Simulation summary

| Formula | Case | Method | Remark | Result |
|---|---|---|---|---|
| InGaZnO4 in a low-density amorphous state at 5.24 g/cm³ | O atom (neighbours In at 2.11 Å (which has 6 O), In at 2.16 Å (5 O), In at 2.17 Å (6 O), In at 2.37 Å (6 O)), defect-free, quenched sample 8 | HSE06 ΔSCF on r2SCAN geometries | not checked against measurements; a learned potential made the glass | core-level O 1s binding-energy shift (relative to its element's mean in the defect-free film) -0.21 eV |
| amorphous In-Ga-Zn oxide (In:Ga:Zn = 3:1:2) | O atom (neighbours In at 2.08 Å (which has 6 O), In at 2.14 Å (5 O), In at 2.15 Å (5 O), In at 2.63 Å (5 O); 2.65 Å from the defect) at an O vacancy (charge 0; the missing O was bonded to 3 In; nearest metals In at 1.8 Å, In at 1.8 Å, In at 2.1 Å, Ga at 3.6 Å and Zn at 3.7 Å) | r2SCAN ΔSCF | not checked against measurements; a learned potential made the glass | core-level O 1s binding-energy shift (relative to its element's mean in the defect-free film) -0.03 eV |
| Al2O3/GaN(0001) stack | O atom (bonded to 4 Al at 1.86 to 2.07 Å; 2.8 Å from the defect's centre; 3.8 Å into the amorphous Al2O3 from the interface at the N face (000-1) of GaN) at interstitial H (charge -1; 5.0 Å into the amorphous Al2O3 from the interface at the N face (000-1) of GaN) in a stack | HSE06 ΔSCF | atoms' shifts narrowly missed their lab check; one small model of the interface; the glass has partly ordered | core-level O 1s binding-energy shift (relative to the mean line inside the amorphous Al2O3 without the defect) -0.86 eV |
| HfSiO4 on Si(001) | O atom (bonded to 2 Si at 1.63 to 1.66 Å with an angle of 141°; 5.4 Å into the amorphous HfSiO4 from the interface) in a stack | r2SCAN ΔSCF on HSE06 geometries | atoms' shifts narrowly missed their lab check; one small model of the interface | core-level O 1s binding-energy shift (relative to the mean line inside the amorphous HfSiO4) -0.05 eV |